## Mo-Co compound MoCo₅ (space group P6̄2m, No. 189)
r2SCAN results
principal component of the electric field gradient at the molybdenum site: 2.78 ×10²¹ V/m²
electric field gradient asymmetry η at the molybdenum nucleus: 0.00
Mo quadrupolar coupling magnitude: 1.48 MHz
highest nuclear quadrupole resonance frequency of molybdenum: 0.444 MHz

## CrNi2Pd (space group P4/mmm)
r2SCAN results
ε_2 at 0.5 eV excluding the intraband (Drude) term: 117
ε_2 at 0.75 eV excluding the intraband (Drude) term: 78
ε_2 at 1 eV excluding the intraband (Drude) term: 62
ε_2 at 1.25 eV excluding the intraband (Drude) term: 50
ε_2 at 1.5 eV excluding the intraband (Drude) term: 41
ε_2 at 2 eV excluding the intraband (Drude) term: 30

## BaPdAuGaSn (space group P4/nmm, No. 129)
r2SCAN results
reflectance dip wavelength: 400 nm
dip reflectivity R_dip: 37 %

## Eu(NO3)3 (space group P21/c)
r2SCAN+rVV10 results
effective mass of electrons in the layer plane: 10 m_0
electron effective mass for density of states calculations: 11 m_0
effective density of states for electrons at T = 300 K: 9.2e+20 cm^-3
ΔE to next CB (same spin): 0.00 eV
energy separation to the opposite-spin conduction band minimum: 3.25 eV
valence-band hole effective mass: 6.2 m_0

## TiAgIn2 (space group P4/mmm)
r2SCAN results
remark: metallic, and in good metals electrons carry most of the heat
Pugh's ductility index (B/G): 2.05
longitudinal sound velocity: 4.20 km s⁻¹
transverse sound velocity: 2.28 km s⁻¹
average sound speed v_avg: 2.55 km s⁻¹
Debye temp.: 282 K
minimum lattice contribution to the thermal conductivity: 0.67 W/mK

## Ac2NiRhO6 (space group P21/c)
r2SCAN+U results
b-axis electron effective mass: 8.1 m_0
m_n* at 19° to the bc-plane normal: 14 m_0

## LiBa₂GaS₄ (lithium barium gallium sulfide) (space group P2₁/m, No. 11)
r2SCAN+rVV10 results
S 3p-band center vs. VBM (occupied states): -1.64 eV

## LiCu₃Ru₂O₆ (lithium copper ruthenium oxide) (space group C2/m, No. 12)
r2SCAN shifted to the HSE06 gap results
b-axis refractive index at 589 nm: 3.49
589 nm refractive index along an indicatrix axis inclined at 3° to a: 3.37
refractive index at 589 nm approximately along c*: 4.36

## KSrGeCl₅ (space group C2/c, No. 15)
r2SCAN+rVV10 results
nearest-neighbour bond length d(Ge–Cl): 2.37 angstrom
nearest-neighbour bond length d(Sr–Cl): 2.80 angstrom
nearest-neighbour bond length d(K–Cl): 3.04 angstrom

## Ba2Pt6GaSb (space group C2/m)
r2SCAN results
volume: 23.0 Å^3/atom

## K₂Cd(SeCN)₄·2H₂O (space group C2/c, No. 15)
r2SCAN+rVV10 results
Pugh's ductility index (B/G): 2.35
longitudinal sound velocity: 2.83 km s⁻¹
transverse sound velocity: 1.47 km s⁻¹
average sound speed v_avg: 1.65 km s⁻¹
Debye temp.: 187 K
minimum lattice contribution to the thermal conductivity: 0.47 W/mK

## Zr-Ti-Nb compound ZrTi₂Nb (space group Pmma, No. 51)
r2SCAN results
reflectance dip wavelength: 430 nm
dip reflectivity R_dip: 53 %

## Pd-Zn-In compound Pd₅Zn₂In (space group I4/mmm, No. 139)
r2SCAN results
principal component of the electric field gradient at the zinc site: -0.85 ×10²¹ V/m²
electric field gradient asymmetry η at the zinc nucleus: 0.00
Zn quadrupolar coupling magnitude: 2.50 MHz
highest nuclear quadrupole resonance frequency of zinc: 0.751 MHz
principal component of the electric field gradient at the indium site: -1.18 ×10²¹ V/m²
electric field gradient asymmetry η at the indium nucleus: 0.00

## K₃PuCl₆ (potassium plutonium chloride) (space group R3̄, No. 148)
r2SCAN+U results
nearest-neighbour bond length d(Pu–Cl): 2.73 angstrom
nearest-neighbour bond length d(K–Cl): 3.11 angstrom

## Zr-Pd-Zn-Ga compound ZrPd₄Zn₂Ga (space group P4/mmm, No. 123)
r2SCAN results
reflectance at 450 nm: 48 %
reflectance at 550 nm: 44 %
reflectance at 633 nm: 41 %
reflectance at 650 nm: 41 %

## MgGa₂P₂ (magnesium gallium phosphide) (space group P6₃/mmc, No. 194)
r2SCAN results
ΔH_f: -0.48 eV per atom

## Ca-Au compound CaAu₃ (space group P6₃/mmc, No. 194)
r2SCAN results
σ_abs/V for a small spherical nanoparticle in water at λ = 400–700 nm: 32 μm²/μm³
σ_abs/V for a small spherical nanoparticle in water at λ = 700–1350 nm: 3.2 μm²/μm³

## RbZr2(AsO4)3 (space group R-3c)
r2SCAN results
calculated smallest direct gap: 5.25 eV

## NaTiF₅ (sodium titanium fluoride) (space group C2/c, No. 15)
HSE06 results
calculated smallest direct gap: 6.32 eV
bandgap calculated with spin–orbit coupling (SOC): 6.31 eV

## Y-Cu compound Y₅Cu (space group P4/mmm, No. 123)
r2SCAN results
ρλ figure of merit along the worst transport axis: 78.8 ×10⁻¹⁶ Ω m²

## Ba5O4 (space group I4/m)
r2SCAN+rVV10 results
width of the hyperbolic region: 0.67 eV
avg. Im ε_inter for λ from 800 to 2500 nm: 1.2

## La₅AlGe₂ (lanthanum aluminum germanide) (space group I4/mcm, No. 140)
r2SCAN results
La 5d electron count per atom (filled states): 2.1
centroid of the occupied La 5d PDOS (E_F = 0): -1.45 eV
La 4f electron count per atom (filled states): 0.1
centroid of the occupied La 4f PDOS (E_F = 0): -1.10 eV
Al 3p electron count per atom (filled states): 2.3
centroid of the occupied Al 3p PDOS (E_F = 0): -1.10 eV

## Cs₃Pm₃PuS₈ (cesium promethium plutonium sulfide) (space group R3̄m, No. 166)
r2SCAN+rVV10 shifted to the HSE06 gap results
index of refraction at 589 nm for light polarized perpendicular to the c-axis: 2.35
refractive index n_c at 589 nm: 2.11

## Rb₃Nb(O₂)₄ (space group I4̄2m, No. 121)
r2SCAN results
m_e*: 3.10 m_0